Calculated properties

formula & case & theory & remark & Bader charge of the N atom in charge state +5 [e] & Bader charge of the N atom in charge state +4 [e] & Bader charge of the N atom in charge state +3 [e] & Bader charge of the N atom in charge state 0 [e] & Bader charge of the N atom in charge state -1 [e] & Bader charge of the N atom in charge state -3 [e] \\
\hline
hafnon (HfSiO₄) & nitrogen interstitial & r²SCAN & this charge state isn't settled & 0.98 & 0.73 & 0.55 & -0.80 & -1.21 & -2.05 \\